Computed values

Experimentally, unstrained GeTe (R3m) has an optical gap of 0.5 eV. When alpha-GeTe ((0001)-plane biaxial strain: +1%) is calculated with DFT (PBEsol), the computed band gap is 0.47 eV. When InGa2P2As [I-4m2, tetragonal] (under 1.5 GPa) is calculated with HSE12, the computed band gap is 2.00 eV.